Computed values

HSE06@PBE run on Sb4Se3Te3 in Pm, atomically thin sheet, 1-layer finished: theoretical E_g^dir = 0.996 eV